Q: What does r2SCAN meta-GGA give for Ti₄WCo₅ (#123)?
A: The density of states within about 0.2 eV of the Fermi level is 0.659 states/eV per atom and the largest spin moment on one atom is 1.363 μB.

Q: What does vdW-DF give for TiVMo2N2 (Imm2)?
A: The density of states within about 0.2 eV of the Fermi level is 0.549 states/eV per atom.

Task: estimate the vdW-DF2 result for Si₃C (#164).
Answer: density of states within about 0.2 eV of the Fermi level 0.101 states/eV per atom

Task: estimate the TM result for BaNi₃Li₂ (#191).
Answer: density of states within about 0.2 eV of the Fermi level 0.459 states/eV per atom

Q: What does r²SCAN+SOC give for Au₂AgZn (#123) (at 12 GPa)?
A: The density of states within about 0.2 eV of the Fermi level is 0.255 states/eV per atom and the mean Fermi velocity is 10.75 10⁵ m/s.

Q: What does HSE06 hybrid DFT give for Ti2S2SeTe (P3m1)?
A: The density of states within about 0.2 eV of the Fermi level is 0.268 states/eV per atom.

Task: estimate the AM05 result for MoCu₃ (#59).
Answer: density of states within about 0.2 eV of the Fermi level 0.860 states/eV per atom

Task: estimate the optB88-vdW result for ZrNbCN (#11).
Answer: density of states within about 0.2 eV of the Fermi level 0.335 states/eV per atom